Calculated properties

## amorphous In-Zn-O with In:Zn = 5:1, In atom (bonded to 5 O at 2.05 to 2.21 Å), melt-quench model no. 7, without defects
HSE06 on r²SCAN geometries results
remark: such values missed their lab check, which had only other elements; a learned potential made the glass; the sign means little, as η is near 1
¹¹⁵In NQCC (C_Q): 139 MHz

## non-crystalline In2O3, In atom (bonded to 5 O at 2.03 to 2.37 Å), melt-quench model no. 6, without defects
HSE06 on r²SCAN geometries results
remark: such values missed their lab check, which had only other elements; a learned potential made the glass
¹¹⁵In NQCC (C_Q): -368 MHz

## amorphous In-Zn-O with In:Zn = 1:1, In atom (bonded to 4 O; 3.00 Å from the defect) at an O vacancy holding two H (charge +2; as one H on metal and a hydroxyl; the missing O was bonded to 2 In and 2 Zn; nearest metals Zn at 1.9 Å, In at 2.1 Å, Zn at 2.6 Å, In at 3.0 Å and In at 3.6 Å)
r²SCAN results
remark: such values missed their lab check, which had only other elements; a learned potential made the glass
¹¹⁵In NQCC (C_Q): -327 MHz
asymmetry ηQ of the quadrupole coupling tensor: 0.79

## amorphous In-Ga-Zn-O (In:Ga:Zn = 2:1:2), In atom (bonded to 5 O; to 4 O without the defect; 2.67 Å from the defect) at two interstitial H from a split H2 (charge 0; as one H on metal and a hydroxyl; the metals nearest to either H are Zn at 1.6 Å, In at 2.7 Å, In at 2.8 Å, Zn at 2.8 Å and In at 3.1 Å)
r²SCAN results
remark: such values missed their lab check, which had only other elements; a learned potential made the glass
¹¹⁵In NQCC (C_Q): -407 MHz
asymmetry ηQ of the quadrupole coupling tensor: 0.33

## amorphous In-Ga-Zn-O (In:Ga:Zn = 3:2:1), In atom (bonded to 5 O; to 6 O without the defect; 3.89 Å from the defect) at an O vacancy with one H 2.8 Å away (charge -1; as H on metal; the missing O was bonded to 4 In; the metals nearest to the vacant site are In at 1.7 Å, In at 2.0 Å, In at 2.2 Å, In at 2.4 Å and Ga at 3.4 Å)
HSE06 on r²SCAN geometries results
remark: such values missed their lab check, which had only other elements; a learned potential made the glass; it may ionize in a larger cell; metals trap two of the electrons, and in HSE06 such forms are almost never as stable as charge +1
¹¹⁵In NQCC (C_Q): 297 MHz

## amorphous In-Ga-Zn-O (In:Ga:Zn = 2:3:1), In atom (bonded to 5 O at 2.06 to 2.19 Å), melt-quench model no. 3, without defects
HSE06 on r²SCAN geometries results
remark: such values missed their lab check, which had only other elements; a learned potential made the glass
¹¹⁵In NQCC (C_Q): -210 MHz

## amorphous In-Ga-Zn-O (In:Ga:Zn = 1:1:4), In atom (bonded to 6 O; 2.70 Å from the defect) at interstitial H (charge +1; as a hydroxyl; nearest metals Zn at 2.4 Å, Ga at 2.4 Å, Zn at 2.6 Å, In at 2.7 Å and Ga at 2.8 Å)
LAK on r²SCAN geometries results
remark: such values missed their lab check, which had only other elements; a learned potential made the glass; includes a lasting rearrangement of the glass
¹¹⁵In NQCC (C_Q): -214 MHz

## amorphous In-Ga-Zn-O (In:Ga:Zn = 10:1:1), In atom (bonded to 6 O; 3.30 Å from the defect) at interstitial H (charge -1; as H on metal; nearest metals Zn at 1.8 Å, In at 1.9 Å, In at 2.9 Å, In at 3.3 Å and In at 3.4 Å)
LAK on r²SCAN geometries results
remark: such values missed their lab check, which had only other elements; a learned potential made the glass; the structure isn't a minimum in HSE06; usually not the lowest form at this charge
¹¹⁵In NQCC (C_Q): 220 MHz

## amorphous In-Ga-O with In:Ga = 1:2, In atom (bonded to 5 O; 3.93 Å from the defect) at interstitial H (charge -1; as H on metal; nearest metals Ga at 1.6 Å, In at 1.9 Å, Ga at 2.9 Å, Ga at 3.3 Å and In at 3.6 Å)
LAK on r²SCAN geometries results
remark: such values missed their lab check, which had only other elements; a learned potential made the glass; usually not the lowest form at this charge
¹¹⁵In NQCC (C_Q): -223 MHz

## amorphous In-Ga-Zn-O (In:Ga:Zn = 3:1:2), In atom (with a share of the trapped electrons; neighbours O at 2.10, 2.14, 2.21 and 2.22 Å; nearest metal Zn at 3.10 Å; 1.92 Å from the defect) at an O vacancy (charge 0; the missing O was bonded to 3 In; nearest metals In at 1.9 Å, In at 1.9 Å, In at 2.3 Å, Zn at 3.5 Å and Zn at 3.5 Å)
HSE06 on r²SCAN geometries results
remark: such values missed their lab check, which had only other elements; a learned potential made the glass
¹¹⁵In NQCC (C_Q): 143 MHz
asymmetry ηQ of the quadrupole coupling tensor: 0.46

## amorphous In-Zn-O with In:Zn = 2:1, In atom (bonded to 5 O at 2.04 to 2.22 Å), melt-quench model no. 6, without defects
r²SCAN results
remark: such values missed their lab check, which had only other elements; a learned potential made the glass; the sign means little, as η is near 1
¹¹⁵In NQCC (C_Q): -108 MHz
asymmetry ηQ of the quadrupole coupling tensor: 0.92

## amorphous In-Zn-O with In:Zn = 1:2, In atom (bonded to 6 O; 3.37 Å from the defect) at interstitial H (charge -1; as H on metal; nearest metals Zn at 1.8 Å, In at 2.0 Å, Zn at 2.8 Å, Zn at 3.0 Å and In at 3.0 Å)
LAK on r²SCAN geometries results
remark: such values missed their lab check, which had only other elements; a learned potential made the glass; usually not the lowest form at this charge
¹¹⁵In NQCC (C_Q): 194 MHz

## amorphous In-Ga-Zn oxide (In:Ga:Zn = 5:1:3), In atom (neighbours O at 2.08, 2.11, 2.14, 2.17 and 2.21 Å; nearest metal Zn at 3.00 Å; 2.44 Å from the defect) at an O vacancy (charge +2; the missing O was bonded to 3 In and 1 Zn; nearest metals Zn at 2.2 Å, In at 2.4 Å, In at 2.5 Å, In at 2.6 Å and In at 3.0 Å)
LAK on r²SCAN geometries results
remark: such values missed their lab check, which had only other elements; a learned potential made the glass
¹¹⁵In NQCC (C_Q): 199 MHz
asymmetry ηQ of the quadrupole coupling tensor: 0.47

## amorphous In-Ga oxide (In:Ga = 2:1), In atom (bonded to 6 O at 2.09 to 2.34 Å), defect-free, quenched sample 7
HSE06 on r²SCAN geometries results
remark: such values missed their lab check, which had only other elements; a learned potential made the glass
¹¹⁵In NQCC (C_Q): -210 MHz

## amorphous In-Ga-O with In:Ga = 3:1, In atom (bonded to 5 O at 2.12 to 2.20 Å), melt-quench model no. 5, without defects
r²SCAN results
remark: such values missed their lab check, which had only other elements; a learned potential made the glass
¹¹⁵In NQCC (C_Q): 251 MHz
asymmetry ηQ of the quadrupole coupling tensor: 0.51

## amorphous In-Ga-Zn-O (In:Ga:Zn = 1:2:1), In atom (bonded to 5 O; 3.58 Å from the defect) at an O vacancy (charge 0; the missing O was bonded to 1 In and 2 Ga; nearest metals Ga at 1.5 Å, Ga at 1.6 Å, In at 2.3 Å, Zn at 2.9 Å and Zn at 2.9 Å)
r²SCAN results
remark: such values missed their lab check, which had only other elements; a learned potential made the glass
¹¹⁵In NQCC (C_Q): 278 MHz
asymmetry ηQ of the quadrupole coupling tensor: 0.79

## amorphous In-Ga-Zn-O (In:Ga:Zn = 1:3:6), In atom (bonded to 6 O; 3.80 Å from the defect) at an O vacancy (charge 0; the missing O was bonded to 2 Ga and 1 Zn; nearest metals Ga at 1.0 Å, Ga at 2.0 Å, Zn at 2.4 Å, Zn at 3.1 Å and Zn at 3.6 Å)
LAK on r²SCAN geometries results
remark: such values missed their lab check, which had only other elements; a learned potential made the glass
¹¹⁵In NQCC (C_Q): 219 MHz

## amorphous In-Ga-Zn-O (In:Ga:Zn = 1:4:1), In atom (bonded to 6 O; 2.71 Å from the defect) at interstitial H (charge -1; as a hydroxyl; nearest metals Ga at 2.5 Å, Zn at 2.7 Å, In at 2.7 Å, Ga at 3.0 Å and In at 3.0 Å)
r²SCAN results
remark: such values missed their lab check, which had only other elements; a learned potential made the glass; it may ionize in a larger cell; metals trap two of the electrons, and in HSE06 such forms are almost never as stable as charge +1; includes a lasting rearrangement of the glass
¹¹⁵In NQCC (C_Q): 133 MHz
asymmetry ηQ of the quadrupole coupling tensor: 0.82

## amorphous In-Ga-Zn-O (In:Ga:Zn = 2:1:3), In atom (bonded to 4 O and 1 H; to 5 O without the defect; 2.08 Å from the defect) at an O vacancy holding one H (charge +1; as H on metal; the missing O was bonded to 3 In; nearest metals In at 2.1 Å, In at 2.2 Å, In at 2.6 Å, Ga at 2.7 Å and Ga at 3.2 Å)
LAK on r²SCAN geometries results
remark: such values missed their lab check, which had only other elements; a learned potential made the glass
¹¹⁵In NQCC (C_Q): 153 MHz

## amorphous In-Ga-O with In:Ga = 1:1, In atom (with a share of the trapped electrons; neighbours O at 2.09, 2.22, 2.30 and 2.34 Å; nearest metal In at 2.80 Å; 4.23 Å from the defect) at interstitial H (charge -1; as a hydroxyl; nearest metals In at 2.5 Å, In at 2.5 Å, In at 2.6 Å, In at 2.8 Å and Ga at 3.0 Å)
HSE06 on r²SCAN geometries results
remark: such values missed their lab check, which had only other elements; a learned potential made the glass; metals trap two of the electrons, and in HSE06 such forms are almost never as stable as charge +1; includes a lasting rearrangement of the glass
¹¹⁵In NQCC (C_Q): -244 MHz
asymmetry ηQ of the quadrupole coupling tensor: 0.61

## amorphous In-Ga-Zn-O (In:Ga:Zn = 3:1:1), In atom (bonded to 5 O; 2.89 Å from the defect) at an O vacancy holding one H (charge +1; as H on metal; the missing O was bonded to 3 In and 1 Zn; nearest metals In at 2.1 Å, In at 2.2 Å, Zn at 2.2 Å, In at 2.4 Å and Ga at 2.9 Å)
LAK on r²SCAN geometries results
remark: such values missed their lab check, which had only other elements; a learned potential made the glass
¹¹⁵In NQCC (C_Q): 190 MHz

## amorphous InGaZnO4 (cooled at 3 K/ps), In atom (bonded to 6 O; 3.87 Å from the defect) at interstitial H (charge -1; as a hydroxyl; nearest metals Ga at 2.4 Å, Ga at 2.4 Å, Zn at 2.6 Å, Ga at 3.2 Å and Ga at 3.3 Å)
HSE06 on r²SCAN geometries results
remark: such values missed their lab check, which had only other elements; a learned potential made the glass; it may ionize in a larger cell; metals trap two of the electrons, and in HSE06 such forms are almost never as stable as charge +1
¹¹⁵In NQCC (C_Q): -267 MHz

## amorphous In-Ga-Zn-O (In:Ga:Zn = 5:1:6), In atom (bonded to 5 O; 2.94 Å from the defect) at an O vacancy holding two H (charge +2; as one H on metal and a hydroxyl; the missing O was bonded to 2 In and 1 Ga; nearest metals Ga at 1.8 Å, In at 2.3 Å, In at 2.4 Å, Zn at 3.4 Å and Zn at 3.7 Å)
r²SCAN results
remark: such values missed their lab check, which had only other elements; a learned potential made the glass
¹¹⁵In NQCC (C_Q): 172 MHz
asymmetry ηQ of the quadrupole coupling tensor: 0.58